We ran r2SCAN on the (001) surface of MgZnPtO4 (Imma) and found that its surface energy is 1.5 J/m2.
We ran r2SCAN+rVV10 on the (11-26) surface of CuPt-ordered GaSb0.5As0.5 and found that its surface energy is 0.8 J/m2.